DFT results

Q: What does DFT-r2SCAN give for Ag4TeSe5 (I4/m)?
A: The magnetic moment is 0.00 μB per atom.

Q: What does DFT-r2SCAN give for CuAg5In2 (P4/mmm)?
A: The magnetic moment is 0.00 μB per atom.

Task: estimate the r2SCAN+rVV10 result for Ca3CdSe3S (Pm-3m).
Answer: magnetic moment 0.00 μB per atom

Task: estimate the DFT-r2SCAN result for pyrochlore Tl2Ru2O7 (remark: the magnetic order is undecided).
Answer: magnetic moment 0.00 μB per atom

Task: estimate the DFT-HSE06 result for Ca3SiO (P63/mmc, no. 194).
Answer: magnetic moment 0.00 μB per atom

Q: What does DFT-r2SCAN give for Ga38AsN37 (P3)?
A: The magnetic moment is 0.00 μB per atom.

Task: estimate the r2SCAN+U+rVV10 result for K2MoO4 (potassium orthomolybdate) (Fd-3m, no. 227).
Answer: magnetic moment 0.00 μB per atom

Task: estimate the DFT-r2SCAN result for Bi2ScZr4N4 (P-3m1, no. 164).
Answer: magnetic moment 0.00 μB per atom

Task: estimate the r2SCAN+rVV10 result for CsHf2PTe2 (P-3m1, no. 164).
Answer: magnetic moment 0.00 μB per atom

Q: What does r2SCAN+rVV10 give for In2Ge2O7 (indium digermanate) (Fd-3m, no. 227)?
A: The magnetic moment is 0.00 μB per atom.

Q: What does DFT-r2SCAN give for TmMoO4Br (C2/m, no. 12) (remark: 4f moments left out)?
A: The magnetic moment is 0.00 μB per atom.

Q: What does DFT-r2SCAN give for Pt3Ga2Si4 (P-3m1, no. 164)?
A: The magnetic moment is 0.00 μB per atom.

Task: estimate the DFT-r2SCAN result for Hf2TiSi2 (P4/mbm, no. 127).
Answer: magnetic moment 0.00 μB per atom

Q: What does DFT-r2SCAN give for Y2CdWO7 (Cmcm, no. 63)?
A: The magnetic moment is 0.00 μB per atom.

Q: What does DFT-HSE06 give for CuBe2AlTe3Se (P1, no. 1)?
A: The magnetic moment is 0.00 μB per atom.

Q: What does DFT-r2SCAN give for Ni3ZnB2 (C2/m, no. 12)?
A: The magnetic moment is 0.00 μB per atom.

Q: What does vdW-DF3-opt2 give for Ba2Pb2As2O (R-3m, no. 166)?
A: The magnetic moment is 0.00 μB per atom.

Q: What does DFT-r2SCAN give for B-Ta2O5 (C2/c)?
A: The magnetic moment is 0.00 μB per atom.

Q: What does DFT-r2SCAN give for Ti4C3Bi (C2/m)?
A: The magnetic moment is 0.00 μB per atom.

Q: What does DFT-r2SCAN give for Fe4As5Te3 (P1)?
A: The magnetic moment is 0.00 μB per atom.

Task: estimate the r2SCAN+rVV10 result for CaAl2Se4 (P-3m1, no. 164).
Answer: magnetic moment 0.00 μB per atom

Q: What does r2SCAN+rVV10 give for CuIn2Al2F15 (P-1)?
A: The magnetic moment is 0.00 μB per atom.

Task: estimate the DFT-r2SCAN result for KB5C (P4mm).
Answer: magnetic moment 0.00 μB per atom

Q: What does DFT-r2SCAN give for Ni6Pd2Hg2Zn5Al2 (Cmmm, no. 65)?
A: The magnetic moment is 0.00 μB per atom.

Task: estimate the DFT-r2SCAN result for cubic tungsten monocarbide.
Answer: magnetic moment 0.00 μB per atom

Task: estimate the DFT-r2SCAN result for CeMn26Co27 (Pm-3m, no. 221).
Answer: magnetic moment 2.06 μB per atom

Q: What does DFT-r2SCAN give for Ni3CuAl6 (P3m1, no. 156)?
A: The magnetic moment is 0.00 μB per atom.

Task: estimate the DFT-r2SCAN result for V6C5 (P3112, no. 151).
Answer: magnetic moment 0.00 μB per atom

Q: What does r2SCAN+rVV10 give for CrVO4-type indium orthophosphate?
A: The magnetic moment is 0.00 μB per atom.

Q: What does DFT-r2SCAN give for RbAlSi (P4/nmm, no. 129)?
A: The magnetic moment is 0.00 μB per atom.

Q: What does DFT-r2SCAN give for CuGeSiP3 (Cm)?
A: The magnetic moment is 0.00 μB per atom.

Q: What does DFT-r2SCAN give for Fe5Pt4Ge (P4/m)?
A: The magnetic moment is 1.64 μB per atom.